Calculated properties

Q: What does DFT-HSE06 give for Ta3InB [Pm-3m]?
A: The lowest q = 0 optical phonon frequency ν_opt (minus sign if imaginary) is 99.69 cm-1.

Task: estimate the DFT-PBEsol result for AgSbSe [Pmn21].
Answer: theoretical energy gap 0.00 eV

Task: estimate the DFT-r2SCAN result for BaSrAlNbO₆ [F4̄3m].
Answer: highest zone-center phonon frequency of the computed cell 801.6 cm-1

Q: What does DFT-PBEsol give for SrGa3Al4 [P4/mmm]?
A: The electrical resistivity at 300 K is 18.2 uOhm cm.

Task: estimate the DFT-HSE06 result for In₂BiSe [R3̄m].
Answer: volume 27.7 Å³ per atom

Task: estimate the DFT-PBEsol result for In₂CF₂ [P3̄m1].
Answer: elastic tensor component C44 61.16 GPa, ν (Hill average) 0.322, longitudinal sound velocity vl (polycrystalline) 4.979 km/s, shear sound speed (polycrystalline) 2.550 km/s and elastic Debye temperature θD 360.8 K

Q: What does r2SCAN+rVV10 give for Cs₄Na₄PoTe₃ [I4mm]?
A: The theoretical minimum vertical band gap is 2.479 eV.

Task: estimate the optPBE-vdW result for HfPSe [Immm].
Answer: volume 19.2 Å³ per atom

Q: What does DFT-r2SCAN give for Cs₂BaCd₂Se₄ [C2/m] (+1.2% axial strain in the [100] direction)?
A: The volume is 36.1 Å³ per atom.

Task: estimate the DFT-PBEsol result for SrMoF₆ [C2/m] (biaxially strained by +0.75% in the (100) plane).
Answer: theoretical energy gap 0.00 eV

Q: What does MACE-MPA-0 (machine-learned potential) give for TiCrMo [Imma]?
A: The E_f is 0.00 eV atom⁻¹.

Task: estimate the DFT-PBEsol result for ordered Mg₀.₂₅Zn₀.₇₅Se [P4̄3m].
Answer: bulk modulus B0 61 GPa